Calculated properties

half-Heusler ZrCoSb [F-43m] by r2SCAN+rVV10 -> binding energy per atom relative to free atoms 5.37 eV/atom